According to r2SCAN+rVV10, the etch step (*Si)Si(OH)3 + H2O(g) → *SiH + Si(OH)4(g) (H2O breaking the last Si-Si back bond; once the site has reacted with 2 H2O) on Si(100)-(2×1), with one H on each dimer atom (1.18 nm² cell) has a Si-O separation at the saddle point (bond formed in the reaction) of 1.86 Å, a Si-H separation at the saddle point (bond formed in the reaction) of 2.86 Å, an oxygen-hydrogen distance in the transition-state geometry, for the bond that breaks of 0.98 Å, a r‡(Si-Si), bond cleaved in the reaction of 2.85 Å and a lower bound on the imaginary frequency of the transition state of 65 cm^-1.

At the r2SCAN+rVV10 level, the reaction O-H* + SiMe3Cl + pyridine → O-SiMe3* + pyridine·HCl (first ligand exchange) on α-cristobalite SiO2(101) with single silanols (one OH per surface Si) at 4.9 per nm² (1.63 nm² simulation cell) shows a d(Si–O) at the TS (bond formed) of 2.15 Å, a transition-state interatomic distance of the O–H bond broken in the reaction of 1.52 Å, a transition-state interatomic distance of the Si–Cl bond broken in the reaction of 2.22 Å and a lower bound on the imaginary frequency of the transition state of 107 cm^-1.